Computed values

When a free-standing (101) film of 2 cation layers cut from tetragonal (P42/nmc) HfO2 (indexed on a 3.6 × 3.6 × 5.2 Å cell, in-plane lattice relaxed, with areas as cut, bare) is calculated with HSE06 on r2SCAN+rVV10 geometries (remark: not checked against measurements; the film left that phase as it relaxed, and what it became depends on the search), the surface excess energy per unit area relative to the parent crystal, averaged over both sides is 0.756 J/m^2, the energy above the bulk monoclinic (P21/c) polymorph is 681.9 meV per cation and the magnitude of the vacuum potential step across the slab is 0.00 eV.
When a free-standing (011) film of 6 cation layers cut from polar orthorhombic (Pca21) Hf0.5Zr0.5O2 (polar axis c, Hf and Zr in alternate planes, bare) is calculated with r2SCAN on r2SCAN+rVV10 geometries (remark: not checked against measurements; includes the effect of the field from its faces' net charge; it may have no barrier to the lower form; only metastable), the surface excess energy per unit area relative to the parent crystal, averaged over both sides is 1.859 J/m^2 and the energy above the bulk monoclinic (P21/c) polymorph is 779.6 meV per cation.